Calculated properties

GeSi₁₅S₃₂ (space group I-4, #82) by B3LYP -> calculated band gap 4.29 eV